crystal & system & functional & remark & A_iso(⁶⁷Zn) [MHz] & smallest-magnitude principal value of the ⁶⁷Zn hyperfine tensor [MHz] & ⁶⁷Zn hyperfine principal value (intermediate in magnitude) [MHz] & principal ⁶⁷Zn hyperfine coupling constant of largest magnitude [MHz] \\
\hline
low-density a-InGaZnO4 (ρ = 5.53 g/cm³) & Zn atom (neighbours O at 1.93, 1.95 and 1.95 Å; nearest metal Ga at 2.70 Å; 2.26 Å from the defect) at an O vacancy (charge +1; the missing O was bonded to 2 Ga and 3 Zn; nearest metals Ga at 1.6 Å, Zn at 2.3 Å, Zn at 2.4 Å, Ga at 2.4 Å and Zn at 2.4 Å) & LAK on r2SCAN geometries & not checked against measurements; a learned potential made the glass; the isotropic part lacks core polarization; this form is never the stable one in HSE06 & -5.5 & 0.5 & -6.5 & -10.5 \\